Compound, Case, Functional, Remark, Result
non-crystalline InGaZnO4, "O atom (bonded to 2 In and 1 Ga; 3.59 Å from the defect) at interstitial H (charge -1; as H on metal; nearest metals Ga at 1.8 Å, In at 1.9 Å, Ga at 2.7 Å, Zn at 3.0 Å and In at 3.1 Å)", r2SCAN, such values missed their lab check; a learned potential made the glass; usually not the lowest form at this charge, ¹⁷O quadrupole coupling C_Q (eQV_zz/h) 6.12 MHz; asymmetry parameter η of the electric field gradient tensor 0.50
amorphous In-Ga-Zn oxide (In:Ga:Zn = 1:3:2), "O atom (bonded to 1 Ga and 2 Zn at 1.80 to 1.94 Å) (the lower in coupling of 2 such), defect-free, quenched sample 4", HSE06 on r2SCAN geometries, such values missed their lab check; a learned potential made the glass, ¹⁷O quadrupole coupling C_Q (eQV_zz/h) 5.27 MHz
In-Zn-O in the amorphous phase (In:Zn at. ratio 2:1), "O atom (bonded to 3 In and 1 Zn; to 4 In without the defect; 3.62 Å from the defect) at interstitial H (charge +1; as a hydroxyl; nearest metals Zn at 2.4 Å, In at 2.7 Å, In at 2.7 Å, Zn at 2.8 Å and In at 2.9 Å)", LAK on r2SCAN geometries, such values missed their lab check; a learned potential made the glass; includes a lasting rearrangement of the glass, ¹⁷O quadrupole coupling C_Q (eQV_zz/h) -1.21 MHz
non-crystalline In–Ga–Zn oxide with [In]:[Ga]:[Zn] = 1:1:4, "O atom (neighbours Ga at 1.86 Å (which has 4 O), Zn at 2.07 Å (4 O), Zn at 2.09 Å (4 O), In at 2.19 Å (5 O); 2.15 Å from the defect) at an O vacancy (charge 0; the missing O was bonded to 1 In, 1 Ga and 1 Zn; nearest metals In at 1.9 Å, Zn at 2.0 Å, Ga at 2.0 Å, Zn at 3.2 Å and Zn at 3.3 Å)", r2SCAN, such values missed their lab check; a learned potential made the glass; it may ionize in a larger cell, ¹⁷O quadrupole coupling C_Q (eQV_zz/h) -3.13 MHz; asymmetry parameter η of the electric field gradient tensor 0.54
non-crystalline In–Ga–Zn oxide with [In]:[Ga]:[Zn] = 4:2:3, "O atom (bonded to 2 In and 1 Zn; to 2 In, 1 Ga and 1 Zn without the defect; 2.40 Å from the defect) at an O vacancy holding two H (charge 0; as two H on metals; the missing O was bonded to 2 In and 2 Ga; nearest metals Ga at 1.7 Å, Ga at 2.2 Å, In at 2.4 Å, In at 2.4 Å and Zn at 3.6 Å)", HSE06 on r2SCAN geometries, such values missed their lab check; a learned potential made the glass, ¹⁷O quadrupole coupling C_Q (eQV_zz/h) 4.34 MHz
non-crystalline In–Ga–Zn oxide with [In]:[Ga]:[Zn] = 1:2:1, "O atom (bonded to 2 Ga and 1 Zn; 3.64 Å from the defect) at interstitial H (charge -1; as H on metal; nearest metals Zn at 1.5 Å, Ga at 2.1 Å, In at 3.3 Å, Zn at 3.4 Å and Ga at 3.5 Å)", r2SCAN, such values missed their lab check; a learned potential made the glass; usually not the lowest form at this charge; includes a lasting rearrangement of the glass, ¹⁷O quadrupole coupling C_Q (eQV_zz/h) 5.83 MHz; asymmetry parameter η of the electric field gradient tensor 0.38
In-Ga-O in the amorphous phase (In:Ga at. ratio 3:1), "O atom (bonded to 4 In; to 3 In without the defect; 3.26 Å from the defect) at an O vacancy holding one H (charge -1; as H on metal; the missing O was bonded to 3 In and 1 Ga; nearest metals Ga at 1.3 Å, In at 1.7 Å, In at 2.6 Å, In at 2.6 Å and In at 3.7 Å)", r2SCAN, "such values missed their lab check; a learned potential made the glass; metals trap two of the electrons, and in HSE06 such forms are almost never as stable as charge +1", ¹⁷O quadrupole coupling C_Q (eQV_zz/h) -2.92 MHz; asymmetry parameter η of the electric field gradient tensor 0.51
Ga-Zn-O in the amorphous phase (Ga:Zn at. ratio 5:1), "O atom (bonded to 2 Ga and 1 Zn; 3.15 Å from the defect) at an O vacancy (charge +2; the missing O was bonded to 3 Ga; nearest metals Ga at 2.3 Å, Ga at 2.3 Å, Ga at 2.6 Å, Ga at 2.8 Å and Ga at 3.5 Å)", r2SCAN, such values missed their lab check; a learned potential made the glass, ¹⁷O quadrupole coupling C_Q (eQV_zz/h) 4.27 MHz; asymmetry parameter η of the electric field gradient tensor 0.73